Simulation summary

orthorhombic Sr<sub>3</sub>Cu<sub>2</sub>Ga<sub>2</sub> (Pbcm)
functional: DFT-r2SCAN
DOS(E<sub>F</sub>): 0.52 per eV per atom

K3Sc3SnS8 (R-3m)
functional: DFT-HSE06
calculated band-gap energy: 1.51 eV